Calculated properties

Formula  Space group  Theory  Remark  Formation energy per atom [eV/atom]
Ni$_3$Zn$_2$Sn  P-3m1  RPA@r2SCAN  doubtful: it includes the strain energy of another functional's geometry  -0.22